First-principles data

Crystal, Case, Functional, Remark, Result
"initially bare TiN(111), ending in Ti, then modified (N replaced by 3 Cl: 3.2 per nm²)", "recoil ejection of Cl from the surface, 0.93 nm² slab at 0 K, outermost Cl with 3 bonds to substrate Ti, launched at 5.047 eV along the outward normal, single run", r2SCAN molecular dynamics, -, outward z-displacement of Cl at time 10.07 fs 0.51 Å; outward z-displacement of Cl at time 21.82 fs 1.05 Å; outward z-displacement of Cl at time 35.43 fs 1.58 Å; outward z-displacement of Cl at time 48.54 fs 2.02 Å; outward z-displacement of Cl at time 65.38 fs 2.52 Å; outward z-displacement of Cl at time 85.03 fs 3.02 Å
bare p(2×2) buckled-dimer (100) surface of germanium modified by adding 4.7 chlorine atoms per square nanometer, "recoil ejection of Cl from the surface, single recoil event of 4.054 eV, outermost Cl knocked outward at 0° to the surface normal, 1 Cl-Ge bond to the substrate, 1.28 nm² supercell at 0 K", r2SCAN molecular dynamics, -, outward z-displacement of Cl at time 13.15 fs 0.58 Å; outward z-displacement of Cl at time 25.11 fs 1.02 Å; outward z-displacement of Cl at time 43.21 fs 1.55 Å; outward z-displacement of Cl at time 67.1 fs 2.06 Å; outward z-displacement of Cl at time 93.89 fs 2.51 Å
"HCl-dosed clean amorphous InGaZnO4, 1.7 HCl/nm²", "recoil ejection of Cl from the surface, 5.158 eV Cl recoil perpendicular to and away from the surface, site 0.61 Å below the outermost atom, 1 Cl–Ga surface bond, cell area 1.16 nm², 0 K, one run", r2SCAN molecular dynamics, a learned potential made the glass, outward z-displacement of Cl at time 115.3 fs 3.52 Å